{"compound": "Ge2TeSe", "space_group": "#160", "system": "temperature: 300 K", "method": "r2SCAN+rVV10", "frequency below which heat is carried (50%) [cm-1]": 49, "frequency below which heat is carried (90%) [cm-1]": 86}
{"compound": "Sr6ScGa(BO3)6", "space_group": "#148", "system": "temperature: 300 K", "method": "r2SCAN", "frequency below which heat is carried (50%) [cm-1]": 59, "frequency below which heat is carried (90%) [cm-1]": 156}
{"compound": "GeTa2O6", "space_group": "#9", "system": "temperature: 300 K", "method": "r2SCAN", "frequency below which heat is carried (50%) [cm-1]": 49, "frequency below which heat is carried (90%) [cm-1]": 150}
{"compound": "MnSc2S4", "space_group": "#12", "system": "temperature: 300 K", "method": "r2SCAN", "frequency below which heat is carried (50%) [cm-1]": 66, "frequency below which heat is carried (90%) [cm-1]": 224}
{"compound": "Zn2PtO4", "space_group": "P4322", "system": "at 600 K", "method": "r2SCAN", "frequency below which heat is carried (50%) [cm-1]": 46, "frequency below which heat is carried (90%) [cm-1]": 90}
{"compound": "stannite copper cadmium tin sulphide", "system": "temperature: 300 K", "method": "r2SCAN", "frequency below which heat is carried (50%) [cm-1]": 36, "frequency below which heat is carried (90%) [cm-1]": 79}
{"compound": "SnGeO4", "space_group": "#65", "system": "temperature: 600 K", "method": "r2SCAN", "frequency below which heat is carried (50%) [cm-1]": 112, "frequency below which heat is carried (90%) [cm-1]": 278}
{"compound": "In7AlSb8", "space_group": "#216", "system": "temperature: 600 K", "method": "r2SCAN+rVV10", "frequency below which heat is carried (50%) [cm-1]": 26, "frequency below which heat is carried (90%) [cm-1]": 60}
{"compound": "TlV3O6(SeO3)2", "space_group": "#173", "system": "temperature: 300 K", "method": "r2SCAN+rVV10", "frequency below which heat is carried (50%) [cm-1]": 114, "frequency below which heat is carried (90%) [cm-1]": 303}
{"compound": "InS", "space_group": "P63/mmc", "system": "at 600 K", "method": "r2SCAN+rVV10", "frequency below which heat is carried (50%) [cm-1]": 47, "frequency below which heat is carried (90%) [cm-1]": 89}
{"compound": "BaNbO2N", "space_group": "#99", "system": "temperature: 300 K", "method": "r2SCAN", "frequency below which heat is carried (50%) [cm-1]": 76, "frequency below which heat is carried (90%) [cm-1]": 309}
{"compound": "CuZnP2O7", "space_group": "#2", "system": "temperature: 600 K", "method": "r2SCAN", "frequency below which heat is carried (50%) [cm-1]": 60, "frequency below which heat is carried (90%) [cm-1]": 242}
{"compound": "Sr2Mn3Sb2O2", "space_group": "I4/mmm", "system": "at 600 K", "method": "r2SCAN", "frequency below which heat is carried (50%) [cm-1]": 57, "frequency below which heat is carried (90%) [cm-1]": 191}
{"compound": "Ga4AlSb5", "space_group": "#160", "system": "temperature: 300 K", "method": "r2SCAN+rVV10", "frequency below which heat is carried (50%) [cm-1]": 37, "frequency below which heat is carried (90%) [cm-1]": 77}
{"compound": "Ti7VN8", "space_group": "#225", "system": "temperature: 300 K", "method": "r2SCAN", "frequency below which heat is carried (50%) [cm-1]": 149, "frequency below which heat is carried (90%) [cm-1]": 196}
{"compound": "Cu3O2F2", "space_group": "#14", "system": "temperature: 300 K", "method": "r2SCAN", "frequency below which heat is carried (50%) [cm-1]": 49, "frequency below which heat is carried (90%) [cm-1]": 145}
{"compound": "CaBe(PO4)F", "space_group": "#14", "system": "temperature: 600 K", "method": "r2SCAN", "frequency below which heat is carried (50%) [cm-1]": 83, "frequency below which heat is carried (90%) [cm-1]": 481}
{"compound": "Na3RuO4", "space_group": "C2/m", "system": "at 300 K", "method": "r2SCAN", "frequency below which heat is carried (50%) [cm-1]": 63, "frequency below which heat is carried (90%) [cm-1]": 224}
{"compound": "Sr2Cu2US5", "space_group": "#12", "system": "temperature: 300 K", "method": "r2SCAN", "frequency below which heat is carried (50%) [cm-1]": 37, "frequency below which heat is carried (90%) [cm-1]": 101}
{"compound": "CrPS4 (chromium phosphorus tetrasulfide)", "space_group": "#2", "system": "temperature: 300 K", "method": "r2SCAN+rVV10", "frequency below which heat is carried (50%) [cm-1]": 53, "frequency below which heat is carried (90%) [cm-1]": 197}
{"compound": "BaInGeF", "space_group": "#129", "system": "temperature: 300 K", "method": "r2SCAN+rVV10", "frequency below which heat is carried (50%) [cm-1]": 44, "frequency below which heat is carried (90%) [cm-1]": 98}
{"compound": "InAl2F9", "space_group": "#150", "system": "temperature: 300 K", "method": "r2SCAN", "frequency below which heat is carried (50%) [cm-1]": 63, "frequency below which heat is carried (90%) [cm-1]": 308}
{"compound": "AlSiP", "space_group": "P3m1", "system": "at 600 K", "method": "r2SCAN", "frequency below which heat is carried (50%) [cm-1]": 101, "frequency below which heat is carried (90%) [cm-1]": 212}
{"compound": "AgMg3(CO3)4", "space_group": "#5", "system": "temperature: 600 K", "method": "r2SCAN", "frequency below which heat is carried (50%) [cm-1]": 67, "frequency below which heat is carried (90%) [cm-1]": 242}
{"compound": "LiTaO3 (lithium metatantalate)", "space_group": "#2", "system": "temperature: 300 K", "method": "r2SCAN", "frequency below which heat is carried (50%) [cm-1]": 56, "frequency below which heat is carried (90%) [cm-1]": 153}
{"compound": "Ba2VO(PO4)2", "space_group": "C2/c", "system": "at 300 K", "method": "r2SCAN+U", "frequency below which heat is carried (50%) [cm-1]": 48, "frequency below which heat is carried (90%) [cm-1]": 396}
{"compound": "Mg2Al2Te2Se3", "space_group": "#164", "system": "temperature: 600 K", "method": "r2SCAN+rVV10", "frequency below which heat is carried (50%) [cm-1]": 54, "frequency below which heat is carried (90%) [cm-1]": 100}
{"compound": "TaOBr2Cl", "space_group": "#12", "system": "temperature: 600 K", "method": "r2SCAN+rVV10", "frequency below which heat is carried (50%) [cm-1]": 132, "frequency below which heat is carried (90%) [cm-1]": 729}
{"compound": "MoCr2Si6", "space_group": "#21", "system": "temperature: 600 K", "method": "r2SCAN", "frequency below which heat is carried (50%) [cm-1]": 137, "frequency below which heat is carried (90%) [cm-1]": 293}
{"compound": "MgAl2SiN4", "space_group": "#121", "system": "temperature: 300 K", "method": "r2SCAN", "frequency below which heat is carried (50%) [cm-1]": 169, "frequency below which heat is carried (90%) [cm-1]": 371}
{"compound": "MgCdSeS", "space_group": "#160", "system": "temperature: 300 K", "method": "r2SCAN+rVV10", "frequency below which heat is carried (50%) [cm-1]": 51, "frequency below which heat is carried (90%) [cm-1]": 143}
{"compound": "Mg3Ga2Se6", "space_group": "#146", "system": "temperature: 300 K", "method": "r2SCAN+rVV10", "frequency below which heat is carried (50%) [cm-1]": 31, "frequency below which heat is carried (90%) [cm-1]": 86}